DFT results

With PBE+D3(BJ), we obtain for TaNbW2S4Se4 (space group P-6m2) (biaxially strained by -0.8% in the (0001) plane) a strain normal to the (0001) plane of 0.157 %.